{"formula": "rutile GeO2", "sg": "P42/mnm", "case": "ε_[001] = -4.5%, uniaxial", "xc": "rigid-ion Morse (force field)", "energy difference ΔE with respect to the unstrained lattice [meV atom⁻¹]": 31.54, "uniaxial stress σ (positive in tension) [GPa]": -24.72}
{"formula": "trigonal NiLiO6I", "sg": "P312", "xc": "GW (G₀W₀@PBE)", "theoretical band gap [eV]": 2.36}